Relaxed structures from a DFT study of Zr on Pt's site at the 1/2⟨110⟩ 60° dislocation in Pt (Fm-3m)

They can include metastable forms and reference structures, such as a clean host or a free molecule. Learned potentials proposed many of the starting structures, and made any amorphous part.

The defect in the dipole's cell (Pt629Zr), relaxed in PBEsol with the first 423 atoms held:
630
Lattice="42.2779 0 -0.6929 1.1936 27.1104 0.6847 0 0 8.3149" pbc="T T T"
Pt 40.86 10.074 -0.264
Pt 42.398 12.442 -0.335
Pt 39.259 14.587 -0.259
Pt 14.929 1.365 -0.198
Pt 28.166 5.28 -0.194
Pt 23.306 5.441 -0.23
Pt 25.012 7.633 -0.173
Pt 39.349 7.726 -0.17
Pt 36.134 9.88 -0.16
Pt 37.696 12.225 -0.211
Pt 41.211 3.319 -0.053
Pt 33.006 5.25 -0.098
Pt 37.839 5.403 -0.083
Pt 29.799 7.508 -0.136
Pt 34.577 7.553 -0.115
Pt 31.403 9.778 -0.118
Pt 26.667 9.852 -0.117
Pt 39.685 1.034 0.012
Pt 36.293 3.096 -0.031
Pt 6.497 8.136 0.16
Pt 3.283 10.302 0.276
Pt 1.832 7.935 0.397
Pt 3.902 3.552 0.641
Pt 0.425 5.613 0.55
Pt 2.385 1.282 0.67
Pt 5.384 5.79 0.67
Pt 7.409 1.505 0.841
Pt 42.799 23.824 0.782
Pt 39.347 25.862 0.753
Pt 41.306 21.53 0.872
Pt 39.896 19.208 1.022
Pt 17.409 1.259 1.143
Pt 40.049 12.33 1.115
Pt 41.607 14.702 1.062
Pt 12.444 1.446 1.191
Pt 19.124 3.394 1.151
Pt 9.064 3.68 1.159
Pt 30.59 5.237 1.244
Pt 25.738 5.352 1.16
Pt 20.866 5.542 1.173
Pt 15.929 5.752 1.247
Pt 27.405 7.556 1.227
Pt 22.625 7.728 1.214
Pt 41.734 7.829 1.162
Pt 38.498 9.97 1.181
Pt 35.341 12.139 1.224
Pt 14.135 3.605 1.255
Pt 35.419 5.313 1.308
Pt 40.266 5.507 1.277
Pt 10.762 5.854 1.346
Pt 32.19 7.507 1.269
Pt 36.963 7.631 1.253
Pt 17.899 7.949 1.26
Pt 13.284 8.148 1.343
Pt 29.034 9.793 1.27
Pt 33.769 9.811 1.255
Pt 24.306 9.941 1.27
Pt 19.616 10.17 1.302
Pt 37.2 0.908 1.405
Pt 42.171 1.156 1.377
Pt 38.747 3.204 1.353
Pt 8.763 8.133 1.436
Pt 14.958 10.408 1.369
Pt 21.236 12.392 1.36
Pt 16.558 12.638 1.411
Pt 2.049 26.11 1.411
Pt 7.009 26.345 1.436
Pt 10.299 10.499 1.458
Pt 11.866 12.784 1.473
Pt 18.149 14.861 1.467
Pt 13.451 15.044 1.499
Pt 8.742 15.061 1.545
Pt 15.062 17.283 1.539
Pt 10.327 17.362 1.539
Pt 7.154 19.589 1.536
Pt 3.893 21.74 1.505
Pt 8.726 21.892 1.52
Pt 5.439 24.047 1.453
Pt 5.625 10.413 1.583
Pt 7.17 12.741 1.56
Pt 4.032 14.919 1.631
Pt 5.595 17.263 1.58
Pt 2.381 19.417 1.591
Pt 16.719 19.502 1.596
Pt 11.931 19.631 1.558
Pt 13.566 21.857 1.617
Pt 10.327 24.161 1.561
Pt 4.186 8.041 1.68
Pt 0.937 10.184 1.742
Pt 2.468 12.557 1.679
Pt 0.869 17.07 1.684
Pt 15.229 24.049 1.711
Pt 11.971 26.372 1.709
Pt 16.908 26.219 1.792
Pt 2.878 5.714 1.933
Pt 1.406 3.435 2.005
Pt 4.893 1.414 2.082
Pt 41.839 25.987 2.124
Pt 6.46 3.672 2.175
Pt 40.326 23.708 2.189
Pt 42.273 19.314 2.337
Pt 42.398 12.442 2.437
Pt 40.791 16.959 2.449
Pt 9.943 1.492 2.474
Pt 23.306 5.441 2.541
Pt 40.859 10.074 2.507
Pt 39.259 14.587 2.513
Pt 14.929 1.365 2.573
Pt 16.637 3.508 2.587
Pt 28.166 5.28 2.577
Pt 18.411 5.65 2.59
Pt 8.079 5.824 2.644
Pt 29.799 7.508 2.636
Pt 25.012 7.633 2.599
Pt 39.349 7.726 2.602
Pt 20.252 7.835 2.617
Pt 36.134 9.88 2.612
Pt 37.696 12.225 2.561
Pt 36.293 3.096 2.741
Pt 41.211 3.319 2.719
Pt 11.615 3.668 2.662
Pt 33.006 5.25 2.674
Pt 37.839 5.403 2.688
Pt 13.394 5.828 2.683
Pt 34.577 7.553 2.657
Pt 15.576 8.061 2.684
Pt 31.403 9.778 2.654
Pt 26.667 9.852 2.654
Pt 21.955 10.049 2.667
Pt 17.285 10.295 2.717
Pt 39.685 1.034 2.783
Pt 11.017 8.177 2.773
Pt 12.629 10.482 2.798
Pt 18.898 12.518 2.77
Pt 14.214 12.732 2.826
Pt 2.986 23.939 2.84
Pt 4.534 26.236 2.789
Pt 6.497 8.136 2.932
Pt 7.97 10.47 2.898
Pt 9.519 12.784 2.899
Pt 15.803 14.967 2.87
Pt 11.096 15.078 2.904
Pt 17.423 17.193 2.923
Pt 7.96 17.331 2.938
Pt 12.695 17.344 2.923
Pt 4.767 19.512 2.939
Pt 9.541 19.634 2.925
Pt 1.466 21.637 2.916
Pt 6.312 21.83 2.886
Pt 11.142 21.902 2.95
Pt 7.883 24.131 2.87
Pt 9.486 26.403 2.935
Pt 3.283 10.302 3.048
Pt 4.817 12.664 3.001
Pt 6.387 15.004 2.968
Pt 3.231 17.173 3.01
Pt 14.325 19.58 2.967
Pt 15.994 21.783 3.035
Pt 12.779 24.121 3.044
Pt 1.679 14.814 3.077
Pt 17.681 23.958 3.103
Pt 1.832 7.935 3.169
Pt 14.443 26.308 3.173
Pt 0.425 5.613 3.322
Pt 2.385 1.282 3.441
Pt 3.902 3.552 3.412
Pt 5.385 5.79 3.442
Pt 39.347 25.862 3.524
Pt 7.409 1.505 3.613
Pt 41.306 21.53 3.643
Pt 42.799 23.824 3.553
Pt 41.607 14.702 3.833
Pt 39.896 19.208 3.794
Pt 17.409 1.259 3.915
Pt 19.124 3.394 3.923
Pt 9.064 3.68 3.931
Pt 25.738 5.352 3.931
Pt 20.866 5.543 3.944
Pt 41.734 7.829 3.933
Pt 40.049 12.33 3.886
Pt 12.444 1.446 3.963
Pt 14.135 3.605 4.027
Pt 30.59 5.237 4.016
Pt 40.266 5.507 4.048
Pt 15.929 5.752 4.018
Pt 32.19 7.507 4.04
Pt 27.405 7.556 3.998
Pt 36.963 7.631 4.025
Pt 22.625 7.728 3.986
Pt 17.9 7.949 4.032
Pt 29.034 9.793 4.042
Pt 33.769 9.811 4.026
Pt 24.306 9.941 4.042
Pt 38.498 9.97 3.953
Pt 35.341 12.139 3.996
Pt 42.171 1.156 4.149
Pt 38.747 3.204 4.125
Pt 35.419 5.313 4.079
Pt 10.763 5.854 4.118
Pt 13.284 8.148 4.114
Pt 19.616 10.17 4.074
Pt 14.958 10.408 4.14
Pt 21.236 12.392 4.132
Pt 37.2 0.908 4.177
Pt 8.763 8.133 4.208
Pt 10.299 10.499 4.23
Pt 16.558 12.638 4.183
Pt 11.866 12.784 4.245
Pt 18.149 14.861 4.239
Pt 5.439 24.047 4.225
Pt 2.049 26.11 4.182
Pt 7.009 26.345 4.208
Pt 7.17 12.741 4.331
Pt 13.451 15.044 4.271
Pt 8.742 15.061 4.316
Pt 15.062 17.283 4.311
Pt 10.327 17.362 4.311
Pt 7.153 19.589 4.308
Pt 11.931 19.631 4.33
Pt 3.893 21.74 4.277
Pt 8.726 21.892 4.292
Pt 10.327 24.161 4.332
Pt 5.625 10.413 4.355
Pt 2.468 12.557 4.45
Pt 4.032 14.919 4.403
Pt 5.595 17.263 4.352
Pt 2.381 19.417 4.362
Pt 16.719 19.502 4.367
Pt 13.566 21.857 4.389
Pt 4.186 8.041 4.452
Pt 0.937 10.184 4.514
Pt 0.869 17.07 4.456
Pt 15.229 24.049 4.482
Pt 11.971 26.372 4.48
Pt 16.908 26.219 4.564
Pt 2.878 5.714 4.705
Pt 1.406 3.435 4.777
Pt 4.894 1.414 4.854
Pt 6.46 3.672 4.947
Pt 41.839 25.987 4.895
Pt 40.325 23.708 4.96
Pt 42.273 19.314 5.109
Pt 9.943 1.492 5.246
Pt 42.398 12.442 5.208
Pt 40.791 16.959 5.22
Pt 14.929 1.365 5.345
Pt 28.166 5.28 5.349
Pt 23.306 5.441 5.313
Pt 40.859 10.074 5.279
Pt 37.696 12.225 5.332
Pt 39.259 14.587 5.284
Pt 16.638 3.508 5.359
Pt 11.615 3.668 5.433
Pt 33.006 5.25 5.445
Pt 18.412 5.65 5.362
Pt 8.079 5.824 5.416
Pt 29.799 7.508 5.408
Pt 25.012 7.633 5.37
Pt 34.577 7.553 5.428
Pt 39.349 7.726 5.373
Pt 20.252 7.835 5.389
Pt 31.403 9.778 5.425
Pt 26.667 9.852 5.426
Pt 36.134 9.88 5.384
Pt 21.955 10.049 5.439
Pt 36.293 3.096 5.513
Pt 41.211 3.319 5.491
Pt 37.839 5.403 5.46
Pt 13.394 5.828 5.455
Pt 15.576 8.061 5.456
Pt 11.017 8.177 5.545
Pt 17.285 10.295 5.489
Pt 18.898 12.518 5.542
Pt 39.685 1.034 5.555
Pt 12.629 10.482 5.569
Pt 14.214 12.732 5.597
Pt 15.803 14.967 5.641
Pt 2.986 23.939 5.612
Pt 7.883 24.131 5.642
Pt 4.534 26.236 5.56
Pt 6.497 8.136 5.703
Pt 7.97 10.47 5.67
Pt 9.519 12.784 5.67
Pt 6.387 15.004 5.739
Pt 11.096 15.078 5.675
Pt 17.423 17.193 5.695
Pt 7.96 17.331 5.71
Pt 12.695 17.344 5.695
Pt 4.767 19.512 5.711
Pt 9.541 19.634 5.697
Pt 14.325 19.58 5.739
Pt 1.465 21.637 5.688
Pt 6.312 21.83 5.658
Pt 11.142 21.902 5.722
Pt 9.486 26.403 5.706
Pt 3.283 10.302 5.819
Pt 4.817 12.664 5.772
Pt 1.679 14.814 5.848
Pt 3.231 17.173 5.782
Pt 15.994 21.783 5.807
Pt 12.779 24.121 5.815
Pt 1.832 7.935 5.94
Pt 17.68 23.958 5.875
Pt 14.443 26.308 5.944
Pt 0.425 5.613 6.093
Pt 2.385 1.282 6.213
Pt 3.902 3.552 6.184
Pt 5.385 5.79 6.213
Pt 42.799 23.824 6.325
Pt 39.347 25.862 6.296
Pt 7.409 1.505 6.384
Pt 41.306 21.53 6.415
Pt 41.607 14.702 6.605
Pt 39.896 19.208 6.565
Pt 17.409 1.259 6.687
Pt 12.444 1.446 6.735
Pt 19.124 3.394 6.695
Pt 9.064 3.68 6.702
Pt 25.738 5.352 6.703
Pt 20.866 5.543 6.716
Pt 41.734 7.829 6.705
Pt 38.498 9.97 6.725
Pt 40.049 12.33 6.658
Pt 14.135 3.605 6.798
Pt 30.59 5.237 6.788
Pt 40.266 5.507 6.82
Pt 15.929 5.752 6.79
Pt 32.19 7.507 6.812
Pt 27.405 7.556 6.77
Pt 36.963 7.631 6.797
Pt 22.625 7.728 6.758
Pt 17.9 7.949 6.803
Pt 29.034 9.793 6.814
Pt 33.769 9.811 6.798
Pt 24.306 9.941 6.814
Pt 19.616 10.17 6.846
Pt 35.341 12.139 6.768
Pt 37.2 0.908 6.948
Pt 42.171 1.156 6.921
Pt 38.747 3.204 6.897
Pt 35.419 5.313 6.851
Pt 10.762 5.854 6.889
Pt 13.284 8.148 6.886
Pt 14.958 10.408 6.912
Pt 21.236 12.392 6.904
Pt 8.763 8.133 6.98
Pt 10.299 10.499 7.002
Pt 16.558 12.638 6.954
Pt 11.866 12.784 7.017
Pt 18.149 14.861 7.011
Pt 13.451 15.044 7.042
Pt 3.893 21.74 7.048
Pt 5.439 24.047 6.996
Pt 2.049 26.11 6.954
Pt 7.009 26.345 6.979
Pt 5.625 10.413 7.126
Pt 7.17 12.741 7.103
Pt 8.742 15.061 7.088
Pt 5.595 17.263 7.123
Pt 15.062 17.283 7.083
Pt 10.327 17.362 7.083
Pt 2.381 19.417 7.134
Pt 16.719 19.502 7.139
Pt 7.153 19.589 7.08
Pt 11.931 19.631 7.101
Pt 8.726 21.892 7.063
Pt 10.327 24.161 7.104
Pt 4.186 8.041 7.224
Pt 2.468 12.557 7.222
Pt 4.032 14.919 7.174
Pt 0.869 17.07 7.227
Pt 13.566 21.857 7.16
Pt 0.937 10.184 7.286
Pt 15.229 24.049 7.254
Pt 16.908 26.219 7.336
Pt 11.971 26.372 7.252
Pt 1.406 3.435 7.549
Pt 2.878 5.714 7.477
Pt 4.893 1.414 7.625
Pt 6.46 3.672 7.718
Pt 40.325 23.708 7.732
Pt 41.839 25.987 7.667
Pt 42.273 19.314 7.88
Pt 9.943 1.492 8.018
Pt 40.791 16.959 7.992
Pt 16.637 3.508 8.131
Pt 18.411 5.65 8.134
Pt 11.615 3.668 8.205
Pt 8.079 5.824 8.187
Pt 13.393 5.828 8.227
Pt 20.252 7.835 8.16
Pt 15.576 8.061 8.227
Pt 21.955 10.049 8.211
Pt 11.017 8.177 8.317
Pt 17.285 10.295 8.261
Pt 12.629 10.482 8.341
Pt 18.898 12.518 8.314
Pt 4.533 26.236 8.332
Pt 7.97 10.47 8.442
Pt 14.214 12.732 8.369
Pt 9.519 12.784 8.442
Pt 15.803 14.967 8.413
Pt 11.096 15.078 8.447
Pt 6.312 21.83 8.429
Pt 2.986 23.939 8.384
Pt 7.883 24.131 8.414
Pt 4.817 12.664 8.544
Pt 6.387 15.004 8.511
Pt 17.423 17.193 8.467
Pt 7.96 17.331 8.482
Pt 12.695 17.344 8.467
Pt 4.767 19.512 8.483
Pt 9.541 19.634 8.468
Pt 14.325 19.58 8.511
Pt 1.465 21.637 8.46
Pt 11.142 21.902 8.493
Pt 9.485 26.403 8.478
Pt 1.679 14.814 8.62
Pt 3.231 17.173 8.554
Pt 15.994 21.783 8.578
Pt 17.68 23.958 8.647
Pt 12.779 24.121 8.587
Pt 14.443 26.308 8.716
Pt 24.827 0.919 -0.366
Pt 29.769 0.774 -0.279
Pt 19.887 1.137 -0.296
Pt 26.504 3.088 -0.285
Pt 31.407 2.986 -0.133
Pt 28.278 12.085 -0.078
Pt 32.99 12.083 -0.125
Pt 29.869 14.338 -0.057
Pt 34.559 14.408 -0.14
Pt 34.731 0.802 -0.008
Pt 23.575 12.269 -0.045
Pt 25.162 14.489 0.009
Pt 31.425 16.648 -0.039
Pt 32.934 19.023 -0.01
Pt 20.489 14.74 0.061
Pt 26.761 16.702 0.05
Pt 22.107 16.966 0.119
Pt 28.396 18.918 0.113
Pt 31.053 21.298 0.108
Pt 23.826 19.195 0.162
Pt 19.103 19.408 0.206
Pt 25.861 21.388 0.168
Pt 20.873 21.596 0.246
Pt 27.633 23.513 0.163
Pt 29.301 25.696 0.241
Pt 32.682 23.482 0.279
Pt 22.625 23.739 0.265
Pt 24.337 25.874 0.277
Pt 19.378 26.111 0.372
Pt 34.332 25.647 0.592
Pt 36.363 21.35 0.767
Pt 37.836 23.593 0.783
Pt 27.287 0.832 1.029
Pt 22.355 1.021 1.046
Pt 24.048 3.181 1.092
Pt 38.442 16.844 1.143
Pt 28.953 3.017 1.153
Pt 36.91 14.482 1.191
Pt 32.249 0.743 1.267
Pt 33.85 3.013 1.326
Pt 30.637 12.051 1.286
Pt 25.921 12.163 1.323
Pt 32.215 14.356 1.29
Pt 33.752 16.682 1.295
Pt 35.214 19.012 1.259
Pt 27.512 14.38 1.366
Pt 22.826 14.616 1.423
Pt 29.108 16.592 1.405
Pt 30.675 18.956 1.424
Pt 24.435 16.838 1.475
Pt 19.771 17.084 1.525
Pt 26.128 19.063 1.517
Pt 28.364 21.274 1.494
Pt 30.117 23.47 1.546
Pt 21.469 19.302 1.576
Pt 33.697 21.328 1.581
Pt 23.309 21.487 1.605
Pt 25.116 23.621 1.6
Pt 26.799 25.788 1.639
Pt 18.421 21.694 1.65
Pt 20.138 23.854 1.691
Pt 31.788 25.654 1.735
Pt 21.852 25.989 1.71
Pt 35.284 23.476 2.033
Pt 36.839 25.731 2.115
Pt 38.861 21.426 2.262
Pt 24.81 0.94 2.408
Pt 29.756 0.767 2.493
Pt 19.885 1.137 2.476
Pt 26.505 3.09 2.487
Pt 21.591 3.28 2.5
Pt 37.537 19.099 2.505
Pt 31.404 2.98 2.637
Pt 32.99 12.081 2.647
Pt 34.559 14.407 2.632
Pt 36.098 16.736 2.61
Pt 28.276 12.078 2.694
Pt 23.575 12.271 2.726
Pt 29.875 14.311 2.718
Pt 31.433 16.635 2.733
Pt 34.722 0.798 2.76
Pt 25.165 14.491 2.781
Pt 20.489 14.74 2.832
Pt 26.765 16.705 2.822
Pt 32.935 19.028 2.762
Pt 22.106 16.965 2.891
Pt 28.418 18.951 2.858
Pt 23.813 19.189 2.935
Pt 30.97 21.283 2.866
Pt 25.799 21.378 2.944
Pt 27.601 23.514 2.941
Pt 19.098 19.404 2.979
Pt 20.84 21.592 3.02
Pt 32.664 23.458 3.049
Pt 22.608 23.735 3.036
Pt 29.276 25.689 3.011
Pt 24.325 25.871 3.048
Pt 19.375 26.111 3.145
Pt 34.319 25.637 3.362
Pt 36.381 21.347 3.541
Pt 37.84 23.595 3.555
Pt 27.287 0.832 3.8
Pt 22.356 1.021 3.821
Pt 28.953 3.017 3.925
Pt 24.049 3.18 3.868
Pt 38.442 16.844 3.915
Pt 32.248 0.741 4.038
Pt 36.91 14.482 3.963
Pt 35.215 19.013 4.031
Pt 33.849 3.012 4.096
Pt 30.638 12.05 4.063
Pt 25.922 12.163 4.096
Pt 27.513 14.383 4.136
Pt 32.216 14.356 4.065
Pt 33.752 16.685 4.069
Pt 22.825 14.616 4.194
Pt 29.107 16.601 4.151
Pt 24.435 16.838 4.247
Pt 30.678 18.954 4.201
Pt 19.771 17.084 4.298
Pt 26.128 19.063 4.279
Pt 28.34 21.276 4.307
Pt 33.705 21.329 4.328
Pt 30.111 23.472 4.312
Pt 21.469 19.302 4.35
Pt 23.301 21.486 4.367
Pt 18.421 21.694 4.427
Pt 25.11 23.62 4.375
Pt 26.793 25.792 4.39
Pt 20.139 23.854 4.467
Pt 31.787 25.652 4.505
Pt 21.852 25.989 4.482
Pt 35.289 23.475 4.8
Pt 36.842 25.731 4.884
Pt 38.858 21.426 5.038
Pt 24.826 0.918 5.183
Pt 19.887 1.137 5.248
Pt 29.766 0.774 5.264
Pt 26.504 3.088 5.259
Pt 21.592 3.281 5.272
Pt 37.534 19.103 5.279
Pt 31.407 2.984 5.407
Pt 32.99 12.083 5.42
Pt 34.56 14.408 5.404
Pt 36.098 16.736 5.381
Pt 34.734 0.803 5.53
Pt 28.278 12.085 5.466
Pt 23.575 12.27 5.497
Pt 29.869 14.338 5.491
Pt 31.426 16.647 5.507
Pt 32.934 19.035 5.535
Pt 25.163 14.49 5.553
Pt 20.488 14.74 5.604
Pt 26.76 16.702 5.595
Pt 28.404 18.918 5.601
Pt 31.016 21.303 5.622
Pt 22.107 16.966 5.663
Pt 23.826 19.196 5.707
Pt 25.851 21.39 5.72
Pt 27.623 23.512 5.723
Pt 19.103 19.409 5.753
Pt 20.872 21.596 5.796
Pt 32.682 23.48 5.822
Pt 22.623 23.738 5.808
Pt 29.295 25.696 5.782
Pt 24.336 25.873 5.821
Pt 19.377 26.111 5.917
Pt 34.338 25.648 6.132
Pt 36.349 21.351 6.313
Pt 37.834 23.591 6.327
Pt 27.294 0.829 6.571
Pt 22.36 1.022 6.591
Pt 24.051 3.177 6.637
Pt 28.954 3.019 6.697
Pt 36.91 14.482 6.734
Pt 38.442 16.844 6.686
Pt 32.274 0.765 6.812
Pt 30.637 12.058 6.832
Pt 32.215 14.363 6.835
Pt 33.752 16.687 6.839
Pt 35.213 19.012 6.804
Pt 33.855 3.018 6.868
Pt 25.922 12.163 6.867
Pt 27.513 14.388 6.909
Pt 29.099 16.629 6.936
Pt 22.824 14.612 6.966
Pt 24.432 16.837 7.019
Pt 30.662 18.988 6.973
Pt 19.771 17.085 7.069
Pt 26.145 19.071 7.053
Pt 21.479 19.305 7.12
Zr 28.494 21.247 7.059
Pt 33.666 21.33 7.109
Pt 23.359 21.494 7.144
Pt 30.129 23.472 7.084
Pt 25.124 23.629 7.147
Pt 18.431 21.696 7.196
Pt 20.146 23.856 7.236
Pt 26.822 25.763 7.172
Pt 31.827 25.688 7.281
Pt 21.858 25.99 7.253
Pt 35.283 23.477 7.574
Pt 36.844 25.732 7.658
Pt 38.856 21.427 7.806
Pt 21.592 3.281 8.042
Pt 37.535 19.102 8.049
Pt 36.098 16.736 8.153
